Calculated properties

Task: estimate the hybrid DFT (HSE06) result for tetragonal BaCa4Zn [P4/mmm, No. 123].
Answer: calculated energy gap 0.00 eV

Q: What does DFT (LDA) give for rhombohedral bismuth telluride (remark: doubtful: the gap is so narrow that the bands may be crossed or inverted)?
A: The calculated energy gap is 0.14 eV.
Experiment gives it a band gap of 0.15 eV (300 K).

Q: What does hybrid DFT (HSE06) give for tetragonal Zn3Al [I4/mmm, No. 139]?
A: The calculated energy gap is 0.00 eV.

Task: estimate the DFT (LDA) result for Ti2AuC MAX phase.
Answer: calculated energy gap 0.00 eV